formula	space group	theory	remark	E_mix (ref. KTiF2Cl2 and KTiF2Br2, both P4/mmm) [meV per atom]
tetragonal KTiF2BrCl	I4/mmm, tetragonal	BLYP	doubtful: it includes the strain energy of another functional's geometry	3.051